DFT results

With DFT-r2SCAN, we obtain for 155Gd Mössbauer spectroscopy of GdZnAsO (P4/nmm, no. 129) a gadolinium isomer shift δIS (rel. to source in SmPd3 matrix) of 0.53 mm/s, an e²qQ for Gd of 6.93 mm/s, a main component Vzz of the EFG tensor at Gd of 15.7 ×10²¹ V/m² and an asymmetry parameter η of the Gd EFG tensor of 0.00.